{"compound": "hafnium zirconium niobium nitride (Hf2ZrNb3N6)", "space_group": "P3m1", "system": "biaxially strained by -1% in the (0001) plane", "method": "MACE-MPA-0 (machine-learned potential)", "strain energy per atom [meV atom⁻¹]": 2.180, "mean in-plane stress σ∥ (positive = tensile) [GPa]": -3.062}
{"compound": "tungsten molybdenum oxide (WMoO6)", "space_group": "Pmc2_1", "system": "ε_[010] = +1%, uniaxial", "method": "rVV10", "strain energy per atom [meV atom⁻¹]": 0.688, "stress along the uniaxial loading direction (positive for tension) [GPa]": 1.665}
{"compound": "Mg3PAs", "space_group": "Cmme", "system": "-2% biaxial strain in the (100) plane", "method": "PET-OMAD-S+D3(BJ) (machine-learned potential)", "strain energy per atom [meV atom⁻¹]": 7.278, "mean in-plane stress σ∥ (positive = tensile) [GPa]": -2.791}
{"compound": "SnSiO4", "space_group": "Cmmm", "system": "biaxially strained by -0.75% in the (001) plane", "method": "SevenNet-0+D3(BJ) (machine-learned potential)", "strain energy per atom [meV atom⁻¹]": 1.435, "mean in-plane stress σ∥ (positive = tensile) [GPa]": -3.071}